DFT results

Hf2Ta2CN3 [P-3m1], Mo substituting for Ta, 1 in 8 by MACE-MPA-0 (machine-learned potential) => substitution energy E_sub 1.5 eV
Al₆NP₄As [Pm, #6], neutral Al monovacancy (V_Al) (site 4 of 6), 48-atom cell, chemical potentials of the pure elements by LDA (remark: doubtful: it includes the strain energy of another functional's geometry) => E_f 4.6 eV
Hf₆CN [P3̄1c, #163], neutral native C interstitial (Cᵢ), 32-atom cell, chemical potentials of the pure elements by SevenNet-0 (machine-learned potential) => E_f -2.1 eV
Ti₂VMoC₄ [R3m, #160], Hf substituting for Ti (Hf_Ti) (site 1 of 2), substitution level 1/8 by SevenNet-0 (machine-learned potential) (remark: doubtful: the cells may differ in a second way, such as a distortion that only some of them made, so their differences needn't come from the stated change) => substitution energy E_sub 0.0 eV
Ba3IrO7 [P4/mbm], (100) surface, 3.9 Å film by GGA-PBEsol => DOS within ~0.2 eV of EF 0.537 states/eV per atom, spin polarization P close to the Fermi level 60.35 %, highest spin moment of any atom 0.364 μ_B
boron monoselenide [P3̄m1, #164], two-dimensional (2D) nanosheet, 2 ML by r2SCAN+D4 => CBM depth below vacuum 2.8 eV
Fe₂Pd₅ [C2/c, #15] by HISS => theoretical energy band gap 0.0 eV
BaMgS₂O₈ [R3̄, #148] by LDA (remark: doubtful: it includes the strain energy of another functional's geometry) => enthalpy of formation -2.5 eV/atom